β-Ga<sub>2</sub>O<sub>3</sub>(010) slab in vacuum (9 cation layers, bulk space group C2/m), Miller indices referred to a 12.2 × 3.0 × 5.8 Å cell, clean surface by one-shot HSE06 on r2SCAN+rVV10 orbitals and geometries (remark: this method missed its lab check; the k-mesh can miss a band edge) => ionisation energy (from the bulk band edge, mean of both faces) 8.53 eV
wurtzite aluminum nitride, B incorporated on the Al sublattice (B<sub>Al</sub>), spin-polarized, total moment 1 μB at charge state +1 and 0 μB at charge state 0 by r2SCAN + one-dimensional multiphonon theory with HSE06 coupling (remark: from an extrapolated curve; such values missed their lab check badly, and real capture can be far faster) => direct multiphonon capture cross-section at 300 K (hole capture at charge 0) 7.4e-22 cm²
Cu<sub>2</sub>O(100) with 5.6×10¹⁴ cm⁻² bridging OH (copper native oxide model), reaction O-H* + Ru(EtCp)2 → O-Ru(EtCp)* + EtCpH (Ru(EtCp)2 = bis(ethylcyclopentadienyl)ruthenium), 1.43 nm² surface unit cell, gas-phase pressure of 10 Pa by transition-state theory on r2SCAN+rVV10 (remark: this method missed its lab check on sticking probabilities; with estimated vibrations) => log10 of the prefactor of the reaction from the adsorbed state in s⁻¹ (250 °C) 13.5, log10 of the rate constant of the reaction from the adsorbed state in s⁻¹ (250 °C) -5.9
InGaZnO<sub>4</sub>:Tl (R3m) at a doping concentration of 7.7×10²⁰ cm⁻³ (6.25% of In replaced), crystal with Ga and Zn in separate layers, periodic array of neutral dopants, at the undoped r2SCAN lattice, site symmetry 3m by r²SCAN (remark: not checked against measurements) => mean nearest-neighbor distance of Tl 2.268 Å, shortest nearest-neighbor distance of Tl 2.261 Å, longest nearest-neighbor distance of Tl 2.274 Å, displacement of Tl from the lattice site 0.03 Å, mean nearest-neighbor distance of the replaced atom in the undoped host 2.188 Å